Calculated properties

| crystal | system | theory | remark | shortest F-Ru distance from the solute [Å] | shortest F-C distance from the solute [Å] | Bader charge of the F solute [e] | Voronoi volume of the F solute [Å³] |
|---|---|---|---|---|---|---|---|
| F solute at the Ru(0001)∥BLG coincidence-lattice interface | most stable site, one solute atom per 0.82 nm², matched at 13:16 surface cells, rotated by 13.9°, graphene strained by -1% and -1% | r²SCAN+rVV10 | an idealized interface, with no sites tried inside the graphene | 2.07 | 2.49 | -0.69 | 14.4 |